Simulation summary

trigonal ordered Mg0.5Hg0.5S0.75Se0.25 (#156)
functional: r²SCAN
harmonic mean of the directional hole effective masses: 0.334 m_e

trigonal SrNi2As2 (#164)
functional: AM05
D(E) averaged from about 0.2 eV below to about 0.2 eV above EF: 0.607 states/eV per atom

half-Heusler ZrPtSn, uniaxially strained by +3% along [001]
functional: BEEF-vdW
remark: without LO-TO splitting
top zone-centre optical mode: 181 cm^-1

cubic BaWF6 (#225), ε = +2% along [001], all other strain components zero
functional: r²SCAN
remark: without LO-TO splitting
top zone-centre optical mode: 623 cm^-1